First-principles data

[PBE+D3(BJ)] ordered AlP₀.₆As₀.₄ in Cm (remark: doubtful): conduction-band effective mass = 0.32 m_e
[SevenNet-0 (machine-learned potential)] CoCu₃ in Cmmm (remark: without LO-TO splitting): highest-frequency Γ mode without LO–TO splitting = 239 cm^-1
[DFT (PBEsol)] MgNiTi₄O₈ in F4̄3m, on the lattice of MgNiCr4O8 (remark: doubtful): electronic DOS in a window of about ±0.4 eV centered on the Fermi energy = 0.511 states/eV per atom
[PET-MAD-S 1.6 (machine-learned potential)] In₄Ga₂As₃Sb₃ in P3m1: Voigt–Reuss–Hill shear modulus = 24.50 GPa, polycrystalline Young's modulus (Hill) = 63.02 GPa, stiffness matrix element C11 = 81.21 GPa, stiffness matrix element C12 = 31.04 GPa, stiffness matrix element C13 = 29.18 GPa, stiffness matrix element C33 = 102.5 GPa
[DFT (PBEsol)] Li2SrGa2 in I4/mmm (remark: doubtful): d_min(Ga–first shell) = 2.410 Å
[PBE0] TiSi₂O₆ in C222, C222 order with 67% unlike pairs: calculated bandgap = 6.98 eV
[PET-OMat-S (machine-learned potential)] BaZrAu4Al4 in P4mm: cell volume per atom = 20.8 Å³ per atom
[SevenNet-0 (machine-learned potential)] Fe2PtPd in I4/mmm: ΔEf = -0.16 eV per atom
[HSE06@PBE] Mo4Te7S in Cm, +3% biaxial strain in the (001) plane, other dimensions held: calculated lowest direct bandgap = 1.185 eV
[MACE-MPA-0 (machine-learned potential)] Ag₃In₄Sn in Pm, +2% uniaxial strain along [001], other dimensions held: total energy per atom referenced to zero strain = 1.218 meV per atom, uniaxial stress σ (positive in tension) = 0.808 GPa
[PET-OMat-S (machine-learned potential)] AuIn₈Sb in C222 (remark: without LO-TO splitting): highest-frequency Γ mode without LO–TO splitting = 122 cm^-1
[MACE-MPA-0 (machine-learned potential)] SnSrTi₂O₆ in P4mm (remark: doubtful: it relaxed to a cell whose proportions differ from the given one's by over 8%; without LO-TO splitting): highest-frequency Γ mode without LO–TO splitting = 851 cm^-1
[GFN1-xTB (tight binding)] Ga₃AlP₃As in Cm, +3% uniaxial strain along [010], other dimensions held: total energy per atom referenced to zero strain = 7.241 meV per atom, uniaxial stress σ (positive in tension) = 3.339 GPa
[DFT-LDA] Mg₂CdZn₂O₅ in R3m, +2.25% biaxial strain in the (10-10) plane, other dimensions held: conduction-band effective mass = 0.16 m_e
[PET-MAD-S 1.6 (machine-learned potential)] Mg₂Cu in P6₂22, +2% uniaxial strain along [1-100]: total energy per atom referenced to zero strain = 1.818 meV per atom, uniaxial stress σ (positive in tension) = 1.636 GPa
[DFT (PBEsol)] Pb₄SnS₄Te in R3m, +4.5% uniaxial strain along [010], other dimensions held: average nearest-neighbor distance ⟨dNN⟩ = 2.926 Å, d_min(S–first shell) = 2.808 Å, longest S–X distance (X = first-shell neighbor) = 3.060 Å